Calculated properties

crystal & case & method & remark & result \\
\hline
N2H4(a) → NH2NH(a) + H(a) on the Mo(110) surface with a preadsorbed bromine density of 6.2 atoms/nm² & supercell area of 1.12 nm² & rev-vdW-DF2 & not checked against measurements & ΔE_r (each adsorbed species calculated separately) -1.02 eV \\
elementary step MoO2I* → MoOI* + O* on Si-terminated MoSi2(10-11) (hexagonal phase) & - & RPBE//rev-vdW-DF2 & this method puts whole depositions too far uphill & ΔE_r (each adsorbed species calculated separately) -0.03 eV \\
hydroxylated monoclinic ZrO2 (-111) surface with a bridging OH density of 4.5 nm⁻² & reaction OH* + EtOH → OEt* + H2O (EtOH = ethanol), surface cell area 1.33 nm² & r2SCAN+rVV10 & not checked against measurements & reaction energy from the separated reactants to the adsorbed products -1.43 eV; reaction energy from the separated reactants to the separated products -0.10 eV; E_des of the gaseous product 1.33 eV \\
elementary step AlClI* + * → AlCl* + I* on θ-CuAl2(001) with Al termination & - & optB88-vdW//rev-vdW-DF2 & this method puts whole depositions too far uphill & ΔE_r (each adsorbed species calculated separately) 0.29 eV \\
otherwise H-passivated Si(001)-2×1 surface & reaction AsH2* + H* → AsH* + H2(g) (elimination from an adsorbed fragment; the group's H leaves with the other site's H) at neighbouring atoms of two dimers in one row (Ge-AsH2 and Ge-H), 2.36 nm² supercell & ωB97M-V//r2SCAN+rVV10 & not checked against measurements & reaction energy ΔE_r to the isolated products 1.20 eV \\
hydrogen transfer from CH2CCHC(CH2)OH* to the Sc/Si-terminated ScSi(010) surface (c < a < b axis convention) to give CH2CCHC(CH2)O* and H* & - & RPBE//rev-vdW-DF2 & not checked against measurements & ΔE_r (each adsorbed species calculated separately) -1.09 eV \\
the reaction CH3C(CH3)NC(CH3)(O)O* → CH3C(CH3)N* + CH3C(O)O* on Cu(111) & - & RPBE//rev-vdW-DF2 & not checked against measurements & ΔE_r (each adsorbed species calculated separately) -1.61 eV \\
amorphous Si3N4 with surface densities of 4.3 NH2 and 4.3 NH per nm² & reaction N-H* + HfCp(NMe2)3 → N-Hf(C5H5)(NMe2)2* + HNMe2 (HfCp(NMe2)3 = (cyclopentadienyl)tris(dimethylamido)hafnium) at a full inhibitor layer of acetic acid (bound by AcOH + NH2* → C2H3O2* + NH3; 4.3 per nm²), surface cell area 1.16 nm² & HSE06-D3(BJ)//r2SCAN+rVV10 & not checked against measurements; a spectator ligand has slipped on or left its metal; its edge-sharing tetrahedra may be unusually reactive; one patch of a glass that a learned potential made; the slab has a lower form & reaction energy from the separated reactants to the adsorbed products 1.41 eV \\
bare ruthenium(0001) & reaction HfCl4 → HfCl3* + Cl* at a full inhibitor layer of butylphosphonic acid (bound by BuPO3H2 → PC4H10O3* + ½ H2; 5.7 per nm²), surface cell area 1.57 nm² & optB88-vdW//r2SCAN+rVV10 & not checked against measurements; includes a rearrangement of the surface; the inhibitors move aside, over an unknown barrier; the reference layer relaxed to a lower form & reaction energy from the separated reactants to the adsorbed products -0.31 eV \\
amorphous SiO2 network averaging 1/6 OH group per Si atom (model stoichiometry Si36O75H6) & reaction Si-O + H2 → Si-H + H-O of one molecule with one Si-O bond, attack on Si bonded to 4 O, cleaving one 1.63 Å bond to O that bridges 2 Si at 125°, site chosen for low product energy & rev-vdW-DF2 on r2SCAN+rVV10 geometries & the same calculation in r2SCAN+rVV10 missed its lab check on reaction energies; the glass is a bond-switching model & ΔE_r with respect to the isolated gas molecule and the empty glass host (exothermic if < 0) 0.54 eV \\
clean, stepped (001) surface of silicon (2×1, SB steps, rebonded edge) & reaction PH3(g) → PH2* + H* (dissociative adsorption) at the two atoms of the upper terrace's last dimer (bare Si and bare Si), 4.73 nm² supercell & HSE06-D3(BJ)//r2SCAN+rVV10 & not checked against measurements; a bare dimer is flat rather than buckled in some state; a structure isn't fully relaxed; other bonds change too; the steps were kept buckled, though a level form with spins is lower in some methods & reaction energy from separated reactants to product -2.32 eV \\
acetylacetonate-loss step Al(C5H7O2)I2* → AlI2* + C5H7O2* on Al3Sc(111) (mixed Al/Sc termination) & acac: acetylacetonate & optB88-vdW//rev-vdW-DF2 & this method puts whole depositions too far uphill & ΔE_r (each adsorbed species calculated separately) 0.49 eV \\